According to scalar-relativistic r2SCAN, the oxygen–gold neutral-atom pair in isolation (lowest electronic state found, classical scattering by the repulsive part of the potential, Au striking O at rest, by laboratory energy) (remark: not checked against measurements) has a cross-section for nuclear stopping at an energy of 1331 eV of 554 eV Å², a cross-section for nuclear stopping at an energy of 3993 eV of 1020 eV Å², a cross-section for nuclear stopping at an energy of 13311 eV of 1800 eV Å² and a cross-section for nuclear stopping at an energy of 39934 eV of 2620 eV Å².
According to scalar-relativistic r2SCAN, the lithium–sulfur neutral-atom pair in isolation (lowest electronic state found, classical scattering by the repulsive part of the potential, S striking Li at rest, by laboratory energy) (remark: not checked against measurements) has a cross-section for nuclear stopping at an energy of 562 eV of 228 eV Å², a cross-section for nuclear stopping at an energy of 1686 eV of 332 eV Å², a cross-section for nuclear stopping at an energy of 5620 eV of 407 eV Å² and a cross-section for nuclear stopping at an energy of 16859 eV of 375 eV Å².
According to scalar-relativistic r2SCAN, an isolated pair of neutral Y and Xe atoms (lowest electronic state found, classical scattering by the repulsive part of the potential, Xe striking Y at rest, by laboratory energy) (remark: not checked against measurements) has a cross-section for nuclear stopping at an energy of 248 eV of 725 eV Å², a cross-section for nuclear stopping at an energy of 743 eV of 1300 eV Å², a cross-section for nuclear stopping at an energy of 2477 eV of 2290 eV Å² and a cross-section for nuclear stopping at an energy of 7430 eV of 3650 eV Å².
At the scalar-relativistic r2SCAN level, the arsenic–bromine neutral-atom pair in isolation (lowest electronic state found, classical scattering by the repulsive part of the potential, Br striking As at rest, by laboratory energy) (remark: not checked against measurements) shows a cross-section for nuclear stopping at an energy of 207 eV of 436 eV Å², a cross-section for nuclear stopping at an energy of 620 eV of 796 eV Å², a cross-section for nuclear stopping at an energy of 2067 eV of 1460 eV Å² and a cross-section for nuclear stopping at an energy of 6200 eV of 2280 eV Å².
According to scalar-relativistic r2SCAN, the oxygen–krypton neutral-atom pair in isolation (lowest electronic state found, classical scattering by the repulsive part of the potential, O striking Kr at rest, by laboratory energy) (remark: not checked against measurements) has a cross-section for nuclear stopping at an energy of 119 eV of 83.0 eV Å², a cross-section for nuclear stopping at an energy of 357 eV of 151 eV Å², a cross-section for nuclear stopping at an energy of 1191 eV of 238 eV Å² and a cross-section for nuclear stopping at an energy of 3573 eV of 316 eV Å².
At the scalar-relativistic r2SCAN level, an isolated pair of neutral Ca and Co atoms (lowest electronic state found, classical scattering by the repulsive part of the potential, Co striking Ca at rest, by laboratory energy) (remark: not checked against measurements) shows a cross-section for nuclear stopping at an energy of 247 eV of 347 eV Å², a cross-section for nuclear stopping at an energy of 741 eV of 642 eV Å², a cross-section for nuclear stopping at an energy of 2470 eV of 1170 eV Å² and a cross-section for nuclear stopping at an energy of 7411 eV of 1730 eV Å².
According to scalar-relativistic r2SCAN, an isolated pair of neutral S and Te atoms (lowest electronic state found, classical scattering by the repulsive part of the potential, Te striking S at rest, by laboratory energy) (remark: not checked against measurements) has a cross-section for nuclear stopping at an energy of 498 eV of 711 eV Å², a cross-section for nuclear stopping at an energy of 1494 eV of 1260 eV Å² and a cross-section for nuclear stopping at an energy of 4980 eV of 2150 eV Å².
At the scalar-relativistic r2SCAN level, the manganese–gold neutral-atom pair in isolation (lowest electronic state found, classical scattering by the repulsive part of the potential, Mn striking Au at rest, by laboratory energy) (remark: not checked against measurements) shows a cross-section for nuclear stopping at an energy of 128 eV of 192 eV Å², a cross-section for nuclear stopping at an energy of 384 eV of 364 eV Å², a cross-section for nuclear stopping at an energy of 1279 eV of 694 eV Å² and a cross-section for nuclear stopping at an energy of 3837 eV of 1150 eV Å².